Formula & Space group & System & Method & Remark & Result \\
\hline
rutile titania & - & B at an interstitial site & hybrid DFT (HSE06) & - & zero-phonon line (ZPL) for hole capture at q = +2 3.24 eV; lattice relaxation energy for hole capture by the +2 charge state 0.98 eV; mean phonon energy of the q → q + 1 hole-capture transition with q = +2 83 meV; lower-bound Huang-Rhys factor for capture of a hole by the defect with charge +2 11.8; ΔE_b (classical, nonradiative hole capture, q = +2) 1.31 eV; emission peak energy for radiative hole capture in charge state +2 2.26 eV \\
NaBS2O8 & P2/c & Cl-on-O substitution, Wyckoff site 4g, x = 0.16, y = 0.15, z = 0.99 & r2SCAN with HSE06 band edges & further charges may be stable & zero-phonon line energy E_ZPL for capture of an electron by the defect with charge +1 4.44 eV; lattice relaxation energy for electron capture by the +1 charge state 2.97 eV; mean phonon energy of the q → q − 1 electron-capture transition with q = +1 64 meV; lower bound to the Huang-Rhys S factor for electron capture at a centre in charge state +1 46.3; classical barrier for electron capture by multiphonon emission at a center of charge +1 0.18 eV; E_em (radiative e⁻ capture, initial charge +1) 1.47 eV \\
HgCd2Te3 & Cmc2_1 & Te vacancy defect, Wyck. 4a, frac. coords. 0 0.17 0.37 & r2SCAN+rVV10 with HSE06 band edges & - & zero-phonon line (ZPL) for hole capture at q = -2 0.69 eV \\
AgNb(PO4)2 & C2/m & W-on-Nb substitution & r2SCAN with HSE06 band edges & - & zero-phonon line (ZPL) for hole capture at q = 0 1.90 eV; lattice relaxation energy for hole capture by the 0 charge state 0.80 eV; emission peak energy for radiative hole capture in charge state 0 1.10 eV \\